DFT results

1. TiIrTe₄ (P2/m, no. 10): r2SCAN+rVV10 unscreened plasma energy of the conduction electrons 2.57 eV, lowest bare plasma energy over all polarisations 1.24 eV, energy of the lowest plasmon mode 18.33 eV, solar absorptance αs (opaque) 57 %, visible light transmittance of a 10 nm film 33 %, spectral width of the hyperbolic regime 0.23 eV
2. Y3Ru (Cmcm): DFT (r2SCAN) unscreened plasma energy of the conduction electrons 2.59 eV, lowest bare plasma energy over all polarisations 2.03 eV, energy of the lowest plasmon mode 11.88 eV, solar absorptance αs (opaque) 43 %, visible light transmittance of a 10 nm film 24 %, spectral width of the hyperbolic regime 0.00 eV